DFT results

According to DFT-r2SCAN, ScAgAl (space group P63/mmc) has a volume of 18.7 A^3/atom.
According to DFT-r2SCAN, cubic ScHfNiRh (space group F-43m) has a volume of 16.4 A^3/atom.